First-principles data

formula, symmetry, theory, density of states N(E) averaged over approximately E_F ± 0.4 eV [states/eV per atom]
RuSi, Pnma, optB88-vdW, 0.657